Computed values

At the r²SCAN+rVV10 level, the reaction acetone → C3H5O* + H* (by C-H scission) on bare Mo(110) (1.12 nm² cell) shows a dTS(C–H) of the bond cleaved in the reaction of 1.51 angstrom, a lower bound on the imaginary frequency of the transition state of 950 cm-1 and a zero-point energy correction to the transition-state energy relative to the separated reactants of -0.13 eV.